Simulation summary

When AgCu9 in Cmmm is calculated with DFT (PBEsol), the bulk modulus is 161 GPa.

When Ni substituting for Ti in Ba3HfTi2O9 in P-3m1 (1 in 4) is calculated with HISS, the computed max. energy gap near EF is 3.227 eV and the computed energy of the lowest unoccupied state relative to the highest occupied state is 3.227 eV.

When a sheet of WReS4 in Pmmn (1 layer) is calculated with r2SCAN+rVV10, the nearest-neighbor distance averaged over all atoms is 2.385 angstrom, the thickness between the outermost atoms is 3.246 angstrom, the a is 3.139 angstrom and the b-axis lattice constant is 5.521 angstrom.

We ran r2SCAN+SOC on WTaAs₃ in C2/m (remark: doubtful: it includes the strain energy of another functional's geometry) and found that its formation energy is -0.25 eV per atom.

When the (010) surface of La₅PAs₄ in Immm (12.2 Å thick film) is calculated with rev-vdW-DF2, the average DOS within approximately ±0.2 eV of the Fermi level is 0.052 states/eV per atom.

When a neutral vacant Au site (Va_Au) (14-fold site) in CaPd₄Au₈ in C2/m (26-atom cell, chemical potentials of the pure elements) is calculated with MACE-MPA-0 (machine-learned potential), the defect formation energy is 0.83 eV.

We ran PET-OMat-S (machine-learned potential) on Cl at the S position (Cl_S) (site 1 of 6) in LaYb₃S₆ in P2₁/m (on 1 of 24 sublattice sites) and found that its substitutional energy is -0.45 eV.

We ran r2SCAN+rVV10 on Hf₅Te₄ in I4/m and found that its average DOS within approximately ±0.4 eV of the Fermi level is 0.550 states/eV per atom.

We ran DFT (PBEsol) on a neutral vacant Au site (Va_Au) in BaAu₂AgGa in I4̄m2 (25 atoms/cell) and found that its average DOS within approximately ±0.4 eV of the Fermi level is 0.453 states/eV per atom.

When the (112̄0) surface of LaOH in R3̄m (8.0 Å thick film) is calculated with r2SCAN meta-GGA, the surface energy σ is 0.89 J m⁻².

We ran DFT (PBEsol) on Sc2Ni2Si in Immm (remark: without LO-TO splitting) and found that its highest phonon wavenumber at q = 0 (without LO–TO splitting) is 389 cm^-1.

We ran DFT (PBEsol) on a neutral B vacancy in Ag2SbBS4 in Pmn21 (32-atom cell) and found that its computed energy of the lowest unoccupied state relative to the highest occupied state is 0.000 eV.

We ran DFT-LDA on Ag₂Cu₃ in P4/mmm and found that its average DOS within approximately ±0.2 eV of the Fermi level is 0.300 states/eV per atom.

We ran DFT (PBEsol) on the (110) surface of Zr6N5 in C2/m (9.3 Å film) and found that its surface energy σ is 2.45 J m⁻².

When S substituting for Br (6-fold site) in CsLi2BaBr5 in P4/mmm (1 in 20) is calculated with r2SCAN meta-GGA, the computed max. energy gap near EF is 3.818 eV and the computed energy of the lowest unoccupied state relative to the highest occupied state is 0.000 eV.

When Br at the O position (Br_O) (4-fold site) in BaSiP₂O₈ in C2/m (on 1 of 24 sublattice sites) is calculated with DD-r2SCANH, the computed max. energy gap near EF is 4.657 eV, the computed energy of the lowest unoccupied state relative to the highest occupied state is 4.657 eV, the total magnetic moment per cell is 1 Bohr magnetons and the highest spin moment of any atom is 0.188 Bohr magnetons.

We ran DFT (PBEsol) on a neutral F vacancy (site 3 of 3) in PdAg2F5 in P-1 (32-atom cell) and found that its total magnetic moment per cell is 1 Bohr magnetons and its highest spin moment of any atom is 0.363 Bohr magnetons.

We ran DFT-LDA on a neutral vacant La site (Va_La) in CsLaTe₂ in R3̄m (28 atoms/cell) (remark: doubtful: the moment doesn't fit the electron count, so bands are partly filled on this k-mesh) and found that its total magnetic moment per cell is 2.518 Bohr magnetons and its highest spin moment of any atom is 0.220 Bohr magnetons.

We ran r2SCAN+D3(BJ) on a neutral vacant S site (Va_S) (site 1 of 5) in Hf₄S₅Te₃ in Pm (24-atom cell, chemical potentials of the pure elements) and found that its defect formation energy is 4.64 eV.

We ran PET-OMat-S (machine-learned potential) on the (112̄0) surface of CdHg₂Zn₂S₅ in R3m (6.0 Å thick film) and found that its surface energy σ is 0.25 J m⁻².

When a substitutional Ir atom (Ir_Au) in Au in Fm3̄m (on 1 of 27 sublattice sites) is calculated with r2SCAN meta-GGA (remark: doubtful), the average DOS within approximately ±0.4 eV of the Fermi level is 0.276 states/eV per atom.

We ran DFT (PBEsol) on the (110) surface of MgInSnBi in P4mm (14.6 Å thick film) and found that its surface energy σ is 0.45 J m⁻².

When the (001) surface of YbNi₄P₂ in P4₂/mnm (3.5 Å thick film) is calculated with HSE06 hybrid DFT, the average DOS within approximately ±0.2 eV of the Fermi level is 0.442 states/eV per atom.

When PdPt₃O₂Cl₄ in C2/m is calculated with r2SCAN meta-GGA, the computed band gap Eg is 0.95 eV.